According to HSE, a substitutional Cr impurity at the Al site (CrAl) in α-Al2O3 (charge +1, spin 1, about C1 symmetry, nucleus: O with 1 Cr at 1.84 Å and 3 Al at 1.89 to 2.04 Å, 1.84 Å from the atom with the most spin) has a p-orbital spin population in the atom's PAW sphere of -0.010 electrons.

At the HSE06 at r2SCAN's lattice level, the Bi–S complex (BiSi–SSi) in diamond cubic Si (charge state 0, Cs symmetry, close to C3v) shows a ⟨d(S–Si)⟩ (defect S, 3 neighbors, 64-site cell, 1 k-point) of 2.310 Å.

At the r2SCAN + T-matrix and Boltzmann transport level, a substitutional Fe impurity at the C site (FeC) in 3C-SiC [F-43m, no. 216] (charge state +3, 3 unpaired electrons, off-site Fe resembling a vacancy-interstitial pair, free-carrier scattering neglected, defect concentration 1 × 10²⁰ cm⁻³) (remark: this method missed its lab check on dopants that give free carriers; leaves out scattering by the defect's spin or reorientation) shows a mean phonon-defect scattering rate at 2 THz (mass perturbation only) of 0.18 ns⁻¹, a mean phonon-defect scattering rate at 3 THz (mass perturbation only) of 1.1 ns⁻¹, a mean phonon-defect scattering rate at 4 THz (mass perturbation only) of 4.6 ns⁻¹, a mean phonon-defect scattering rate at 6 THz (mass perturbation only) of 60 ns⁻¹, a mean phonon-defect scattering rate at 8 THz (mass perturbation only) of 120 ns⁻¹ and a mean phonon-defect scattering rate at 12 THz (mass perturbation only) of 46 ns⁻¹.

According to r2SCAN + one-dimensional multiphonon theory with HSE06 coupling, the Zr–Zr complex (ZrHf–ZrHf) in m-HfO2 (spin magnetic moments of 0 and 1 μB in charge states 0 and -1, respectively) (remark: one charge would lose its carrier to a band; from an extrapolated curve; such values missed their lab check badly, and real capture can be far faster) has a direct multiphonon electron capture cross-section at 300 K, charge state 0 of 8.7e-17 cm².

At the r2SCAN+rVV10 level, a wurtzite-type Al0.67Sc0.33N(0001) capacitor with Ti-terminated TiN(111) electrodes at zero bias (8 cation planes thick, ordered alloy with zigzag chains of the rarer cation, rock-salt TiN strained to fit the film, abrupt single-domain model, polarized from bottom to top, with one N vacancy in the layer of cation plane 5 from the bottom, one per 55 Å², neutral cell, planes counted from the interface that the polarization points away from) (remark: not checked against measurements; the electrode is strained by up to 5.6%) shows an avg. cation Bader charge, cation plane no. 1 of 2.14 e, an avg. cation Bader charge, cation plane no. 2 of 2.23 e, an avg. cation Bader charge, cation plane no. 3 of 2.23 e, an avg. cation Bader charge, cation plane no. 4 of 2.12 e, an avg. cation Bader charge, cation plane no. 5 of 2.07 e and an avg. cation Bader charge, cation plane no. 6 of 2.22 e.

According to PBEsol on HSE06 geometries, Hf on Ga's site in zinc-blende GaP [F-43m] (charge -1, spin 1, about C3v symmetry, nucleus: P with 4 Ga at 2.35 to 2.36 Å, 5.98 Å from the atom with the most spin, mean of 6 alike) has a site spin magnetisation (Voronoi-cell integration) of 0.011 electrons.

At the r2SCAN on HSE06 geometries level, C on N's site next to Sc on Al's site in wurtzite AlN [P63mc] (charge 0, spin 1/2, about C3v symmetry, nucleus: Al with 4 N at 1.88 to 1.89 Å, 4.24 Å from the atom with the most spin, mean of 6 alike) shows a ²⁷Al nuclear quadrupole coupling constant (NQCC) of 1.39 MHz and a site spin magnetisation (Voronoi-cell integration) of 0.002 electrons.

According to BEEF-vdW on rev-vdW-DF2 geometries, an ordered monolayer of the thiol C12H23F3S (R-SH → RS* + H*, R = 12,12,12-trifluorododecyl, H* on a surface anion) on bare rutile TiO2(110) (packing density 2.61 molecules/nm², 1 per supercell) (remark: this kind of calculation missed its lab check; sensitive to the slab's thickness; such changes were mostly too negative) has a work function shift ΔΦ on coating (vacuum-level step, excluding band bending) of -0.27 eV.